First-principles data

Crystal, Functional, Lattice thermal conductivity along the a axis at 300 K from the Boltzmann transport equation with r2SCAN [W/mK], "κ_L along b at 300 K (r2SCAN, phonon BTE) [W/mK]", "Lattice thermal conductivity along the c axis at 300 K (BTE, r2SCAN) [W/mK]", "Phonon mean free path at 50% cumulative lattice thermal conductivity at 300 K (BTE, r2SCAN) [nm]", "Average LTC at 300 K excluding isotope scattering, from r2SCAN Boltzmann transport calculations [W/mK]", Four-phonon scattering fraction for heat-carrying modes at 300 K from the Boltzmann transport equation with r2SCAN [%]
CF-type monocalcium aluminate, r2SCAN meta-GGA, 10.60, 22.25, 9.71, 19.9, 14.35, 3.3